{"compound": "zinc blende gallium arsenide", "space_group": "#216", "system": "pair made of an arsenic-on-gallium antisite defect and an oxygen substitutional on arsenic, charge -1, atom: Ga with 1 O at 1.89 Å and 3 As at 2.44 to 2.56 Å, 1.9 Å from the defect", "method": "r2SCAN ΔSCF", "remark": "such values missed their lab check, which had only other elements; one k-point can split like atoms by about 0.3 eV; it probably gave Ga-O's shift in GaAs the wrong sign", "ΔE_B(Ga 2p) relative to the perfect crystal [eV]": -0.15}
{"compound": "a Ge dangling bond (backed by two Ge and one Si) near the interface of SiO2 on relaxed Si0.25Ge0.75(001)", "system": "0.5 Å into the Si0.25Ge0.75 from interface 2, total charge 0, reaction: Ge-H + HF → Ge-F + H2", "method": "r2SCAN + harmonic transition-state theory", "remark": "one path at one site in one model; the products have a lower arrangement; only H's modes are counted; no tunnelling; not checked against measurements", "reverse H/D kinetic isotope effect at 125 °C": 2.3, "reverse H/D kinetic isotope effect at 400 °C": 2.1}
{"compound": "amorphous oxide with a metal composition of In:Ga:Zn = 1:4:1", "system": "Ga atom (bonded to 5 O; 3.63 Å from the defect) at an O vacancy holding one H (charge -1; as H on metal; the missing O was bonded to 1 In and 2 Ga; nearest metals In at 1.8 Å, Ga at 1.8 Å, Ga at 2.4 Å, Ga at 3.2 Å and Ga at 3.3 Å)", "method": "r2SCAN", "remark": "not checked against measurements; a learned potential made the glass; metals trap two of the electrons, and in HSE06 such forms are almost never as stable as charge +1; without the cell's charged background, about 0.2 eV higher per unit of positive charge; with the core hole its sign may differ", "initial-state Ga 1s core-level binding energy shift relative to the Ga average in the defect-free film [eV]": -0.33, "initial-state gallium 1s core-electron binding energy minus that of the same atom without the defect [eV]": -0.01}
{"compound": "Mo(110)/wz-Al0.67Sc0.33N(0001)/Mo(110) heterostructure under short-circuit conditions", "system": "8 cation planes thick, ordered alloy with zigzag chains of the rarer cation, bcc Mo strained to fit the film, abrupt single-domain model, with 1 N removed and 1 O added for each outermost cation at its top interface, polarized toward the top interface", "method": "PBEsol with a finer k-mesh on r2SCAN+rVV10 geometries", "remark": "the same calculation in HSE06 missed its lab check", "electron SBH at the interface on the tail side of the polarization vector [eV]": 0.65, "electron Schottky barrier height with polarization pointing toward the interface [eV]": 0.66, "hole Schottky barrier height with polarization pointing away from the interface [eV]": 2.06, "hole SBH at the interface on the head side of the polarization vector [eV]": 2.05}
{"compound": "AlH(C2H5)(CH3) + Zn(C2H5)2 → AlH(C2H5)2 + Zn(C2H5)(CH3) (gas-phase ligand exchange)", "method": "collision-limit rate theory on r2SCAN-D4//ωB97X-D3(BJ)", "remark": "not checked against measurements; no saddle was found, and the real rate may be far lower", "upper bound on log10(k_∞/cm³ molecule⁻¹ s⁻¹) at 100 °C": -9.9, "upper bound on log10(k_∞/cm³ molecule⁻¹ s⁻¹) at 200 °C": -9.8, "upper bound on log10(k_∞/cm³ molecule⁻¹ s⁻¹) at 300 °C": -9.8, "upper bound on log10(k_∞/cm³ molecule⁻¹ s⁻¹) at 400 °C": -9.8}
{"compound": "monoclinic zirconia", "space_group": "#14", "system": "nitrogen substitutional on oxygen, 3-fold Zr-coordinated O site, mean distance 2.09 Å, total magnetic moment 0 μB for q = +3 and 1 μB for q = +2, metastable configuration for q = +2", "method": "DD-r2SCAN", "remark": "one charge is never the lowest (negative U); the spin is unsure", "mass-weighted displacement ΔQ between charge states +3 and +2 [amu^½ Å]": 5.00, "max. atomic displacement, +3/+2 [Å]": 0.87}
{"compound": "cubic rocksalt (B1) GaN with zinc and tungsten substituting 12.5% and 4.17% of the cations, respectively", "system": "fully relaxed, single Ga40Zn6W2N48 SQS", "method": "PBEsol", "remark": "not checked against measurements", "lattice constant a [Å]": 4.249}
{"compound": "RhCl(PF3)2* → Rh(PF3)2* + Cl* on Rh(211) precovered with 7.9 O/nm²", "system": "slab area 1.78 × 10⁻¹⁴ cm² per cell", "method": "RPBE//rev-vdW-DF2", "remark": "the barrier may be far too high, as the path may not begin at the reactant's lowest pose; the saddle has no imaginary mode on a rigid slab; the layer rearranges into a higher form than its reference, and a lower one may exist", "energy of the activated complex relative to the reactant in the gas phase [eV]": 0.17}
{"compound": "zircon (ZrSiO4)", "system": "pair made of an oxygen vacancy defect and an oxygen vacancy defect, charge -3, spin 1/2, about C1 symmetry, nucleus: Zr with 6 O at 2.13 to 2.72 Å and 1 Zr at 3.09 Å, 3.09 Å from the atom with the most spin", "method": "DD-PBE0 on HSE06 geometries", "integrated spin magnetization in the atom's Voronoi volume [electrons]": 0.195}
{"compound": "BCl3 on clean Ag(111)", "system": "not dissociated, surface concentration 0.87E14 cm-2", "method": "r2SCAN+rVV10", "remark": "this method missed its lab check", "E_slab+ads − E_slab − E_ads,free [eV]": -0.48}
{"compound": "(Ca, Ti)-codoped w-GaN with Ca on 16.7% and Ti on 16.7% of cation sites", "system": "(0001) film, +2% biaxial strain, Ga32Ca8Ti8N48 SQS cell, homogeneous polarization switching via the h-BN-like structure", "method": "r2SCAN", "remark": "the same calculation in r2SCAN+rVV10 missed its lab check; real films switch at far lower fields", "forward intrinsic coercive field (maximum-slope estimate from the switching path) [MV/cm]": 23.8, "ideal coercive field from the steepest point of the switching energy profile, backward [MV/cm]": 23.2}
{"compound": "a-InGaZnO4 (cooling rate 3 K/ps)", "system": "O atom (bonded to 1 In and 2 Ga; 3.50 Å from the defect) at an O vacancy holding one H (charge -1; as H on metal; the missing O was bonded to 1 In, 1 Ga and 1 Zn; nearest metals Ga at 1.6 Å, In at 1.9 Å, Zn at 1.9 Å, Ga at 3.2 Å and In at 3.5 Å)", "method": "HSE06 on r2SCAN geometries", "remark": "such values missed their lab check; a learned potential made the glass; metals trap two of the electrons, and in HSE06 such forms are almost never as stable as charge +1; includes a lasting rearrangement of the glass", "C_Q(¹⁷O) [MHz]": 4.33}
{"compound": "low-cristobalite SiO2(101) (single-silanol coverage: 4.9 nm⁻²)", "system": "band of the bend of OH bonded to Si (the higher in wavenumber of 2 such; one mode per cell) at the reacting site after the step O-HfCl3* + glycol → O-HfCl2(OCH2CH2OH)* + HCl (earlier: HfCl4 binds at O-H and loses Cl as HCl), computational cell 1.6 nm² in area", "method": "r2SCAN+rVV10", "remark": "such values missed their lab check in r2SCAN+rVV10; the product may have lower forms", "harmonic wavenumber [cm⁻¹]": 1086, "harmonic wavenumber after deuteration (H → D) [cm⁻¹]": 819}
{"compound": "yttrium aluminum garnet (YAG)", "system": "nickel at an interstitial site, each chemical potential set to the energy per atom of the pure element", "method": "rev-vdW-DF2 with HSE06 band edges", "remark": "a lower state may be missing; not checked against measurements", "formation energy with the Fermi level at midgap [eV]": 4.38, "equilibrium charge state for a mid-gap Fermi level [e]": 1}
{"compound": "tetragonal SrTiO3", "space_group": "I4/mcm", "system": "Pt on Ti's site, net spin 0 μB at charge 0 and 1 μB at charge -1", "method": "r2SCAN", "remark": "one charge would lose its carrier to a band; depends on the cell's size; may include a distortion of the host itself; this method missed its lab check", "trap level E_t − E_v (0/−) [eV]": 2.67, "trap depth E_c − E_t (0/−) [eV]": -0.37}
{"compound": "N vacancy with added F near the interface of Si3N4 on the polar faces of GaN", "system": "at a depth of 6.0 Å in GaN, measured from interface 2 between its N face (000-1) and Si3N4", "method": "HISS", "remark": "one site in one model; shallow levels aren't counted", "stable charge state at the VBM of GaN [e]": 2, "stable defect charge state at E_F = E_C of GaN [e]": 0.00}